Task: estimate the r2SCAN+rVV10 result for N-covered Ir(100) at a coverage of 6.8 N atoms/nm², starting from the clean surface (lateral cell area of 1.18 nm²) (remark: from a provisional projection).
Answer: average ICOHP of the N-Ir bonds for added N coordinated to 3 Ir -5.03 eV and mean nitrogen–iridium bond order (ICOBI) for added nitrogen bound to 3 Ir 0.70